DFT results

Formula, Space group, System, Method, Average outward breathing displacement of the defect's nearest neighbours [Å], Maximum change in position of a host atom [Å]
AgCrTiS4, #24, "neutral silver on the chromium site (Ag_Cr), 28 atoms per supercell", PBEsol, 0.156, 0.292
Pt12AgZn3, #123, "neutral zinc on the platinum site (Zn_Pt) (site 2 of 5), 32 atoms per supercell", r2SCAN, -0.029, 0.049